First-principles data

Task: estimate the r²SCAN result for an In atom (bonded to 5 O; 3.97 Å from the defect) at an O vacancy (charge +2; the missing O was bonded to 1 In, 1 Ga and 1 Zn; nearest metals Ga at 2.2 Å, In at 2.3 Å, Zn at 2.3 Å, Zn at 2.7 Å and Zn at 3.2 Å) in amorphous InGaZnO4 (cooled at 3 K/ps) (remark: not checked against measurements; a learned potential made the glass; without the cell's charged background, about 0.2 eV higher per unit of positive charge; with the core hole its sign may differ).
Answer: initial-state In 1s binding energy relative to the average for indium in the defect-free film 0.17 eV and In 1s BE shift (initial state only, same atom, defective minus pristine) 0.10 eV